Computed values

1. ordered Cd0.125Hg0.125Zn0.75S (P3m1), shear strain of +6.75% between the [11-20] and [1-100] directions: PET-OMAD-S (machine-learned potential) elastic strain energy 7.651 meV/atom, tangential stress 1.767 GPa